Calculated properties

According to PBEsol+D3(BJ), In2S2Se (space group C2, No. 5) has a calculated band gap Eg of 0.00 eV.
At the HSE06@PBE level, a sheet of HfSSe (space group P3m1, No. 156) (5L) shows a calculated band gap Eg of 1.38 eV.
According to DFT (r2SCAN), Sn2SiGe (space group Imm2) has a calculated band gap Eg of 0.00 eV.
According to DFT (PBE), RhNi2Al3 (space group C2/m, No. 12) has a calculated band gap Eg of 0.00 eV.
At the DFT (PBE) level, a (001) film of LiZn (about 7 Å thick, with silver in place of the outermost lithium) shows a calculated band gap Eg of 0.00 eV.
According to DFT (PBEsol), the HfZrO4 (010) surface (space group Cmmm, No. 65) (10.4 Å slab) has a calculated band gap Eg of 2.79 eV.
At the HSE06+D3(BJ) level, theta-Al2O3 shows a calculated band gap Eg of 6.17 eV. Measurements on it find a band gap of 7.4 eV (θ).
According to DFT (PBE), LaYO3 (space group P21/m) has a calculated band gap Eg of 4.01 eV.